Calculated properties

When the fcc Ir Σ3(111)[1-10] symmetric tilt GB (coherent twin) with H solute (solute coverage of 1.3 nm⁻²) is calculated with r2SCAN (remark: this method missed its lab check; the solute's site lies off the boundary plane), the segregation energy from its most stable site in bulk Ir (negative if bound) (most stable site) is -0.01 eV.